ZnInGaSe4 (I-4) | DD-r²SCANH with spin-orbit coupling | calculated electronic band gap: 2.35 eV
NiSi2P2 (P21/c) | r²SCAN+rVV10 | calculated electronic band gap: 0.00 eV